DFT results

r2SCAN+D3(BJ) run on AgAu7 (Fm-3m), neutral Au vacancy (next to 2 Ag and 10 Au), 32-atom cell finished: N(E) within ~0.4 eV of EF = 0.257 states/eV per atom
r2SCAN run on TaWN2 (Pmm2), Ru substituting for Ta (site 2 of 2), 1 in 6 finished: N(E) within ~0.4 eV of EF = 0.335 states/eV per atom